Compound, Symmetry, System, Method, Result
Pt2PdNi4, R3m, "(11-20) surface, 6.6 Å film", r2SCAN meta-GGA, ⟨d_NN⟩ 2.464 angstrom; film thickness (nucleus to nucleus) 5.396 angstrom; minimum interatomic distance 2.296 angstrom
monoclinic Ru2Si, C2/m, "(100) surface, film thickness 4.9 Å", DFT (PBEsol), ⟨d_NN⟩ 2.371 angstrom; film thickness (nucleus to nucleus) 4.046 angstrom; minimum interatomic distance 2.355 angstrom
wolframite-type MgWO4, P2/c, "(001) surface, 4.9 Å film", DFT (PBEsol), ⟨d_NN⟩ 1.811 angstrom; film thickness (nucleus to nucleus) 4.199 angstrom; minimum interatomic distance 1.777 angstrom
SrCa4Au2, -, "(001)-cut slab, thickness: approx. 8 Å, indexing: ordered cell, substitution: Mg for outermost Ca", DFT (PBEsol), ⟨d_NN⟩ 2.899 angstrom; thickness excluding van der Waals radii 6.539 angstrom; nearest-neighbor distance between a substituted site and the rest of the film 2.641 angstrom
BaCdOS, -, "(11-20)-cut slab, thickness: approx. 8 Å, indexing: ordered cell, substitution: Sr for outermost Ba", DFT (PBEsol), ⟨d_NN⟩ 2.248 angstrom; thickness excluding van der Waals radii 6.333 angstrom; nearest-neighbor distance between a substituted site and the rest of the film 2.265 angstrom
monoclinic Au8Ga2Sb, C2/m, "(110) surface, film thickness 3.7 Å", DFT (PBEsol), ⟨d_NN⟩ 2.500 angstrom; film thickness (nucleus to nucleus) 2.656 angstrom; minimum interatomic distance 2.411 angstrom
monoclinic ZrSe2Cl2, C2/m, "two-dimensional crystal, layer count 1", HSE06+D3, ⟨d_NN⟩ 2.461 angstrom; thickness excluding van der Waals radii 4.256 angstrom; lattice parameter a 6.493 angstrom; b-axis length 12.18 angstrom
orthorhombic K2NaI3, Immm, "(100) surface, film thickness 7.2 Å", HSE06 hybrid DFT, ⟨d_NN⟩ 3.333 angstrom; film thickness (nucleus to nucleus) 4.973 angstrom; minimum interatomic distance 3.091 angstrom
L12 Pd3Sn, Pm-3m, "(311) surface, 3.6 Å film", DFT (PBEsol), ⟨d_NN⟩ 2.680 angstrom; film thickness (nucleus to nucleus) 2.409 angstrom; minimum interatomic distance 2.652 angstrom
tetragonal vanadium(III) oxyfluoride, P4_12_12, "(001) surface, film thickness 9.1 Å", HSE06 hybrid DFT, ⟨d_NN⟩ 1.891 angstrom; film thickness (nucleus to nucleus) 7.739 angstrom; minimum interatomic distance 1.790 angstrom
tetragonal PdTl2Br2Cl4, I4/mmm, "(100) surface, film thickness 10.4 Å", r2SCAN meta-GGA, ⟨d_NN⟩ 2.585 angstrom; film thickness (nucleus to nucleus) 10.25 angstrom; minimum interatomic distance 2.316 angstrom
Rh2NiGa3, P4/mmm, "(101) surface, 11.3 Å film", r2SCAN meta-GGA, ⟨d_NN⟩ 2.485 angstrom; film thickness (nucleus to nucleus) 10.19 angstrom; minimum interatomic distance 2.380 angstrom
RuIn3, -, "(100)-cut slab, roughly 10 Å in thickness, outermost In sites occupied by Ga", DFT (PBEsol), ⟨d_NN⟩ 2.604 angstrom; thickness excluding van der Waals radii 8.771 angstrom; nearest-neighbor distance between a substituted site and the rest of the film 2.458 angstrom
hexagonal Ba3IrC3N3, P6_3/m, "(0001) surface, film thickness 11.4 Å", r2SCAN meta-GGA, ⟨d_NN⟩ 1.760 angstrom; film thickness (nucleus to nucleus) 8.674 angstrom; minimum interatomic distance 1.233 angstrom
orthorhombic V3Cr, Immm, "(010) surface, film thickness 6.2 Å", r2SCAN meta-GGA, ⟨d_NN⟩ 2.468 angstrom; film thickness (nucleus to nucleus) 4.148 angstrom; minimum interatomic distance 2.453 angstrom
trigonal Hf3NbAl2C2, P3m1, "(11-20) surface, film thickness 4.8 Å", r2SCAN meta-GGA, ⟨d_NN⟩ 2.292 angstrom; film thickness (nucleus to nucleus) 3.233 angstrom; minimum interatomic distance 2.052 angstrom